Computed values

PET-MAD-S 1.6 (machine-learned potential) predicts that the neutral As_Zn defect in zinc diarsenide [I4_122] (24-atom cell, Zn-rich) has a ΔEf of 2.09 eV.
SevenNet-0 (machine-learned potential) predicts that the neutral W_i defect in TaW3S7Se [Cm] (24-atom cell, from the pure elements) (remark: doubtful: it includes the strain energy of another functional's geometry) has a ΔEf of 1.69 eV.
LDA gives the neutral Al_Ga defect (site 1 of 3) in ordered Ga0.75Al0.25N [Fmm2] (32-atom cell, from the pure elements) (remark: doubtful: it includes the strain energy of another functional's geometry) a ΔEf of -1.93 eV.
r²SCAN+rVV10 gives the neutral Cs_i defect in CsK2CoO2 [I4/mmm] (30-atom cell, from the pure elements) a ΔEf of 3.38 eV.
r²SCAN predicts that a neutral Pd interstitial in Hf2Pd [Fd-3m] (24-atom cell, Hf-rich) has a ΔEf of 1.80 eV.
optB86b-vdW gives the neutral In_Al defect in In5Al2As7 [I-4m2] (28-atom cell, from the pure elements) (remark: doubtful: it includes the strain energy of another functional's geometry) a ΔEf of 0.63 eV.
SevenNet-0 (machine-learned potential) gives a neutral H interstitial in CoNiAs [P-62m] (27-atom cell, from the pure elements) (remark: doubtful: it relaxed to a cell whose proportions differ from the given one's by over 8%) a ΔEf of 0.37 eV.
r²SCAN predicts that the neutral V_Ge defect in Fe3GaGe2 [P6/mmm] (36-atom cell, from the pure elements) has a ΔEf of 2.25 eV.
optB88-vdW gives the neutral V_Mg defect in magnesium germanium phosphide [P-4m2] (32-atom cell, from the pure elements) (remark: doubtful: it includes the strain energy of another functional's geometry) a ΔEf of 2.36 eV.
OFR2 gives the neutral Ta_Hf defect (site 2 of 3) in Hf5Ta2C7 [P-1] (28-atom cell, from the pure elements) (remark: doubtful: it includes the strain energy of another functional's geometry) a ΔEf of 0.91 eV.
r²SCAN gives a neutral Ni vacancy in Y3Ni2Zn [P4/mmm] (24-atom cell, from the pure elements) a ΔEf of 1.04 eV.
HSE06 predicts that the neutral Mg_Pd defect (8-fold site) in Mg2Pd4In3 [P-3m1] (36-atom cell, from the pure elements) (remark: doubtful: it includes the strain energy of another functional's geometry) has a ΔEf of 1.35 eV.
PET-MAD-S 1.6 (machine-learned potential) predicts that the neutral Ga_i defect in CaTi2Ga4 [I4/mmm] (28-atom cell, from the pure elements) has a ΔEf of 2.82 eV.
PBEsol gives the neutral V_Ti defect (site 1 of 2) in HfTi2O6 [Cm] (36-atom cell, from the pure elements) a ΔEf of 15.05 eV.
optB88-vdW predicts that a neutral In vacancy in Ir3InB [Pm-3m] (40-atom cell, from the pure elements) (remark: doubtful: it includes the strain energy of another functional's geometry) has a ΔEf of 2.40 eV.
AM05 gives the neutral Rh_S defect in Rh3InPbS2 [R-3m] (28-atom cell, from the pure elements) (remark: doubtful: it includes the strain energy of another functional's geometry) a ΔEf of 2.93 eV.